Calculated properties

When the gas-phase dissociative electron attachment e⁻ + Ti(OMe)4(OH2) → Ti(OMe)4⁻ + H2O is calculated with ωB97M-V//ωB97X-D3(BJ) (remark: not checked against measurements), the thermodynamic energy threshold E$_{thr}$ at 0 K is -0.16 eV.
We ran r2SCAN-D4//ωB97X-D3(BJ) on the gas-phase ion-pair formation e⁻ + SnMe2Et → SnMe2⁻ + C2H5⁺ + e⁻ (remark: not checked against measurements) and found that its thermodynamic energy threshold E$_{thr}$ at 0 K is 8.81 eV.
We ran PBE0-D3(BJ)//ωB97X-D3(BJ) on the reaction RuH$_{2}$Cl(g) + e⁻ → RuHCl⁺(g) + H⁻(g) + e⁻ (remark: not checked against measurements; a species has a lower, rearranged form) and found that its thermodynamic energy threshold E$_{thr}$ at 0 K is 10.26 eV.
We ran PBE0-D3(BJ)//ωB97X-D3(BJ) on dissociative electron attachment to gas-phase LaOCl yielding LaO⁻ + Cl (remark: not checked against measurements) and found that its thermodynamic energy threshold E$_{thr}$ at 0 K is 3.98 eV.
When the gas-phase ion-pair formation e⁻ + MoOFCl → MoOCl⁺ + F⁻ + e⁻ is calculated with CCSD(T)//ωB97X-D3(BJ) (remark: not checked against measurements; some of this molecule's thresholds have a large triples correction), the thermodynamic energy threshold E$_{thr}$ at 0 K is 10.59 eV.
When the reaction CClBrI(g) + e⁻ → CClBr⁺(g) + I⁻(g) + e⁻ is calculated with B2GP-PLYP-D3(BJ)//ωB97X-D3(BJ) (remark: not checked against measurements), the thermodynamic energy threshold E$_{thr}$ at 0 K is 7.67 eV.
When the gas-phase ion-pair formation e⁻ + SiCpMe3 → SiMe3⁺ + Cp⁻ + e⁻ is calculated with PBE0-D3(BJ)//ωB97X-D3(BJ) (remark: not checked against measurements), the thermodynamic energy threshold E$_{thr}$ at 0 K is 7.60 eV.
When gas-phase HfCl⁺ production via e⁻ + HfCl(NH$_{2}$) → HfCl⁺ + NH$_{2}$ + 2e⁻ is calculated with CCSD(T)//ωB97X-D3(BJ) (remark: not checked against measurements; the spin-orbit correction may lower a closed shell slightly too much), the thermodynamic energy threshold E$_{thr}$ at 0 K is 11.65 eV.